{"compound": "a shorted capacitor of polar (Pca21) Hf0.5Zr0.5O2 (111) between Ru(0001) electrodes", "system": "6 cation planes thick, ordered alloy, hcp Ru strained to fit the film, abrupt single-domain model, polarization counted from cubic fluorite, with 1 O added for each outermost cation at its top interface, polarized away from the top interface", "method": "PBEsol on r²SCAN+rVV10 geometries", "remark": "not checked against measurements; includes any change in the interface's reconstruction", "energy change from the stoichiometric interface (relative to O2 at 0 K, uncorrected) [eV per O added]": -2.21}